{"formula": "monoclinic Hf2SSeTe2", "sg": "Cm", "case": "isolated sheet, number of layers: 1", "xc": "r2SCAN+rVV10", "work function φ [eV]": 4.91}
{"formula": "tetragonal Fe3Co", "sg": "P4/mmm", "xc": "MACE-MPA-0 (machine-learned potential)", "mean atomic volume [Å³/atom]": 11.8}
{"formula": "trigonal InAl7N8", "sg": "P3m1", "xc": "DFT-PBE", "crystal density [g/cm^3]": 3.842, "average nearest-neighbor distance ⟨dNN⟩ [Å]": 1.915, "unit-cell parameter a [Å]": 6.365, "cell parameter along the c axis [Å]": 5.121, "mean In–neighbor distance (4 nearest neighbors) [Å]": 2.120, "mean Al–neighbor distance (4 nearest neighbors) [Å]": 1.917}
{"formula": "In2GaAlO6", "sg": "R3", "case": "neutral Al-on-Ga antisite, 40-atom cell, from the pure elements", "xc": "PBEsol+D3(BJ)", "remark": "doubtful: it includes the strain energy of another functional's geometry", "energy of formation [eV]": -2.37}
{"formula": "rhombohedral AlInO3", "sg": "R32", "case": "O-site N (N_O) (4-fold site), doped with 16.7% nitrogen", "xc": "DFT-r2SCAN", "net spin magnetization integrated over the cell [μ_B]": 1, "largest atomic spin magnetic moment [μ_B]": 0.551}
{"formula": "1T-HfS2", "sg": "P-3m1", "case": "Sb substituting for Hf, under +3% of biaxial strain in the (0001) plane, 1 in 9", "xc": "DFT (LDA)", "remark": "doubtful: the moment doesn't fit the electron count, so bands are partly filled on this k-mesh", "net spin magnetization integrated over the cell [μ_B]": 0.694, "largest atomic spin magnetic moment [μ_B]": 0.075}
{"formula": "monoclinic Ir6MoTi5", "sg": "Pm", "case": "neutral Ir-site vacancy (V_Ir) (site 4 of 6), 24-atom supercell", "xc": "DFT-r2SCAN", "near-Fermi-level density of states (DOS, window half-width ≈ 0.4 eV) [states/eV per atom]": 0.607}
{"formula": "Al2Ga2SbAs3", "sg": "Cmm2", "xc": "GFN1-xTB (tight binding)", "compression modulus [GPa]": 60}